DFT results

According to r2SCAN, AgLa₂C [Cmcm, no. 63] has a shortest La–C distance of 2.58 Å and a shortest Ag–Ag distance of 3.10 Å.